Simulation summary

r²SCAN+rVV10 run on CuAlP2Se6 [R3] finished: bulk/shear modulus ratio = 1.54, longitudinal sound velocity v_L = 3.59 km/s, speed of sound (transverse waves) = 2.12 km/s, average elastic wave velocity v_m = 2.35 km/s, Debye temperature = 246 K, glass limit of κ_lat = 0.54 W/mK
r²SCAN+rVV10 run on Cd2PdBr8 [C2/m] finished: V/N = 30 Å3/atom
r²SCAN+SOC run on InCrO3 [R-3] finished: orbital moment μ_L of Cr for spins parallel to the c axis = -0.028 μ_B, orbital contribution to the Cr magnetic moment with spins oriented along the a axis = -0.026 μ_B
r2SCAN meta-GGA run on HfNb2B6 [P6/mmm] finished: hafnium 5d density of states at the Fermi energy per eV per hafnium atom = 0.28, niobium 4d density of states at the Fermi energy per eV per niobium atom = 0.68, boron 2p density of states at the Fermi energy per eV per boron atom = 0.085